Computed values

a-InGaZnO4 at a low density of 4.75 g/cm³, metal with a share of the trapped electrons at interstitial H (charge -1; with two electrons trapped on metals)
functional: HSE06 ΔSCF on r2SCAN geometries
remark: not checked against measurements; a learned potential made the glass; most sites may ionize in a larger cell; some sites include a lasting rearrangement of the glass; most sites are probably less stable than at charge +1
1σ of the Zn 2p CLS (N = 7 sites with Zn as that atom): 0.27 eV